compound; space group; system; theory; computed band gap [eV]
Au3AgIn3Sb2; I-4m2; -1% biaxial strain in the (110) plane; HSE06; 0.0